Calculated properties

β-cristobalite SiO2 in I-42d, #122 by GGA-PBEsol (remark: doubtful: two programs disagree under PBEsol) → hole effective mass (harmonic mean over directions) 3.835 m₀
Ga4Al4As6BiSb in Pm, #6 by HSE → theoretical VBM–CBM gap 0.27 eV
V3MoC4 in I4/mmm, #139 by r²SCAN → density ρ 6.623 g/cm³, mean nearest-neighbour (NN) spacing 2.083 Å, cell parameter a 4.210 Å, cell length c 8.399 Å, average V-site bond length (6 nearest neighbors) 2.098 Å
Au4Ni in I4/mmm, #139 by PET-OMat-S (machine-learned potential) → stiffness matrix element C44 33.70 GPa, Voigt-Reuss-Hill Poisson ratio ν_VRH 0.429, longitudinal wave velocity of the polycrystalline aggregate 3.181 km/s, speed of sound (shear waves, polycrystal) 1.119 km/s, elastic Debye temperature θ_D 148.9 K
HfPd2Se6 in C2/m, +2% biaxial strain in the (010) plane by rVV10 → mean density of states in a window of roughly ±0.2 eV centred on E_F 0.174 states/eV per atom, strain energy E_s 3.722 meV atom⁻¹, ⟨σ_∥⟩ (tension positive) 1.231 GPa
Pt2Re2Se5Te3 in P3m1, #156 by GAM → magnetic moment 0.06 μB per atom
InAlPAs in I41md, #109 by PET-MAD-S 1.6 (machine-learned potential) → formation enthalpy -0.19 eV per atom
In3AlGaPAs4 in C2, #5, under biaxial strain of -3% in the (100) plane by HSE (remark: doubtful: the cell may not be fully relaxed) → cell parameter a 6.017 Å, density ρ 5.231 g/cm³, mean nearest-neighbour (NN) spacing 2.485 Å, distance from indium to the closest atom in its first coordination shell 2.529 Å, distance from In to its farthest first-shell neighbor 2.587 Å, out-of-plane strain normal to (100) 2.551 %